{"formula": "Mg15BeO16", "sg": "Cm", "case": "(010) surface", "xc": "r2SCAN meta-GGA", "surface energy γ [J/m^2]": 1.73}
{"formula": "Li4Mg3Zn9In4S20(010)", "sg": "P1", "xc": "r2SCAN+rVV10", "remark": "may be polar", "surface energy γ [J/m^2]": 0.81}
{"formula": "Nb4V3C6(12-32)", "sg": "R3", "xc": "r2SCAN meta-GGA", "surface energy γ [J/m^2]": 1.87}
{"formula": "BaMg3Sb3(0001)", "sg": "P63/mmc", "xc": "r2SCAN meta-GGA", "surface energy γ [J/m^2]": 0.31}